Computed values

We ran PET-OMat-S (machine-learned potential) on MoCr$_3$V$_6$ [Amm2, orthorhombic] and found that its transverse sound velocity v$_t$ of the polycrystalline aggregate is 2.142 km/s and its Θ$_D$ (elastic) is 307.8 K.
We ran HSE06 on ZnCdBe$_2$Se$_2$S$_2$ [C2, monoclinic] and found that its transverse sound velocity v$_t$ of the polycrystalline aggregate is 2.868 km/s and its Θ$_D$ (elastic) is 353.2 K.
We ran PBEsol on MgCaSr$_2$O$_4$ [Cmmm, orthorhombic] and found that its transverse sound velocity v$_t$ of the polycrystalline aggregate is 3.740 km/s and its Θ$_D$ (elastic) is 506.5 K.
When Mg$_6$Ca$_3$Sr$_2$Ba [C2/m, monoclinic] is calculated with SevenNet-0 (machine-learned potential), the transverse sound velocity v$_t$ of the polycrystalline aggregate is 1.961 km/s and the Θ$_D$ (elastic) is 200.0 K.
When Sr2ZnO3 [Immm] is calculated with PBEsol, the transverse sound velocity v$_t$ of the polycrystalline aggregate is 3.044 km/s and the Θ$_D$ (elastic) is 412.9 K.
We ran PBEsol on ZnMgSe$_2$ [Pmc2$_1$, orthorhombic] and found that its transverse sound velocity v$_t$ of the polycrystalline aggregate is 2.127 km/s and its Θ$_D$ (elastic) is 245.8 K.
When VWRhPt [Pmmm] is calculated with PBEsol, the transverse sound velocity v$_t$ of the polycrystalline aggregate is 3.245 km/s and the Θ$_D$ (elastic) is 445.0 K.
We ran PET-OMat-S+D3(BJ) (machine-learned potential) on Zn$_2$HgMg$_3$S$_2$Se$_4$ [P1, triclinic] and found that its transverse sound velocity v$_t$ of the polycrystalline aggregate is 2.023 km/s and its Θ$_D$ (elastic) is 234.7 K.
When CuPt$_2$NiCo$_2$ [I4/mmm, tetragonal] is calculated with EAM (force field), the transverse sound velocity v$_t$ of the polycrystalline aggregate is 1.978 km/s and the Θ$_D$ (elastic) is 288.7 K.
When Na3Ag3SbAs [R3m] is calculated with PBEsol, the transverse sound velocity v$_t$ of the polycrystalline aggregate is 1.582 km/s and the Θ$_D$ (elastic) is 183.3 K.
We ran SevenNet-l3i5 (machine-learned potential) on Mo$_3$NbW$_4$ [Cm, monoclinic] and found that its transverse sound velocity v$_t$ of the polycrystalline aggregate is 2.191 km/s and its Θ$_D$ (elastic) is 290.8 K.
We ran PBEsol on IrCu$_3$Al$_8$ [P422, tetragonal] and found that its transverse sound velocity v$_t$ of the polycrystalline aggregate is 2.868 km/s and its Θ$_D$ (elastic) is 390.0 K.
We ran SevenNet-0 (machine-learned potential) on GaAl$_2$Ag$_3$Se$_6$ [C2, monoclinic] and found that its transverse sound velocity v$_t$ of the polycrystalline aggregate is 1.695 km/s and its Θ$_D$ (elastic) is 193.1 K.
When Mg4Mn4SiGe3 [I4mm] is calculated with SevenNet-0 (machine-learned potential), the transverse sound velocity v$_t$ of the polycrystalline aggregate is 2.021 km/s and the Θ$_D$ (elastic) is 268.5 K.
We ran MACE-MPA-0 (machine-learned potential) on KRbLi2Cd2O4 [Cm] and found that its transverse sound velocity v$_t$ of the polycrystalline aggregate is 2.385 km/s and its Θ$_D$ (elastic) is 315.6 K.
When CdAg$_2$SiSe$_2$Te$_2$ [C2, monoclinic] is calculated with PBEsol, the transverse sound velocity v$_t$ of the polycrystalline aggregate is 1.604 km/s and the Θ$_D$ (elastic) is 178.1 K.
We ran PBEsol on Mg$_2$CaTe$_3$ [Cmcm, orthorhombic] and found that its transverse sound velocity v$_t$ of the polycrystalline aggregate is 1.562 km/s and its Θ$_D$ (elastic) is 162.7 K.
When CdZnHgSe$_3$ [Cc, monoclinic] is calculated with Stillinger-Weber (force field), the transverse sound velocity v$_t$ of the polycrystalline aggregate is 1.987 km/s and the Θ$_D$ (elastic) is 222.8 K.
We ran AM05 on Ir2Si [Fm-3m] and found that its transverse sound velocity v$_t$ of the polycrystalline aggregate is 2.199 km/s and its Θ$_D$ (elastic) is 302.6 K.
We ran HSE06 on Zr3Te2Se [R32] and found that its transverse sound velocity v$_t$ of the polycrystalline aggregate is 3.005 km/s and its Θ$_D$ (elastic) is 352.1 K.
When Ba2Rh4Ga2AsP [Amm2] is calculated with PET-OMat-S (machine-learned potential), the transverse sound velocity v$_t$ of the polycrystalline aggregate is 2.224 km/s and the Θ$_D$ (elastic) is 264.2 K.
When PdSrH$_4$ [Immm, orthorhombic] is calculated with HSEsol, the transverse sound velocity v$_t$ of the polycrystalline aggregate is 1.999 km/s and the Θ$_D$ (elastic) is 290.9 K.
We ran PET-MAD-S 1.6 (machine-learned potential) on Sr$_3$Ba$_3$AsP$_2$Br$_3$ [Cm, monoclinic] and found that its transverse sound velocity v$_t$ of the polycrystalline aggregate is 2.047 km/s and its Θ$_D$ (elastic) is 206.5 K.
When Ga4AlPAs4 [R3m] is calculated with PBEsol, the transverse sound velocity v$_t$ of the polycrystalline aggregate is 3.038 km/s and the Θ$_D$ (elastic) is 357.3 K.
When Ru$_4$V$_3$Hf [P4/mmm, tetragonal] is calculated with PBEsol, the transverse sound velocity v$_t$ of the polycrystalline aggregate is 2.683 km/s and the Θ$_D$ (elastic) is 372.5 K.
We ran PBEsol on PbHfGe$_2$O$_8$ [Cmmm, orthorhombic] and found that its transverse sound velocity v$_t$ of the polycrystalline aggregate is 3.429 km/s and its Θ$_D$ (elastic) is 508.0 K.
We ran PET-OMat-S (machine-learned potential) on Bi$_3$In$_8$P$_5$ [I$\bar{4}$m2, tetragonal] and found that its transverse sound velocity v$_t$ of the polycrystalline aggregate is 1.844 km/s and its Θ$_D$ (elastic) is 194.9 K.
We ran PBEsol on Zn$_4$MgSe$_4$Te [Imm2, orthorhombic] and found that its transverse sound velocity v$_t$ of the polycrystalline aggregate is 2.183 km/s and its Θ$_D$ (elastic) is 251.7 K.
We ran PBEsol on Cd$_3$ZnP$_8$ [P1, triclinic] and found that its transverse sound velocity v$_t$ of the polycrystalline aggregate is 2.810 km/s and its Θ$_D$ (elastic) is 333.6 K.
When HfAg$_2$Cs$_2$S$_4$ [C222, orthorhombic] is calculated with PBEsol, the transverse sound velocity v$_t$ of the polycrystalline aggregate is 1.714 km/s and the Θ$_D$ (elastic) is 187.1 K.
When ZnAgSr$_2$ [Amm2, orthorhombic] is calculated with PBEsol, the transverse sound velocity v$_t$ of the polycrystalline aggregate is 1.666 km/s and the Θ$_D$ (elastic) is 177.9 K.
We ran PBEsol on AgNaO [Cmme, orthorhombic] and found that its transverse sound velocity v$_t$ of the polycrystalline aggregate is 2.109 km/s and its Θ$_D$ (elastic) is 284.4 K.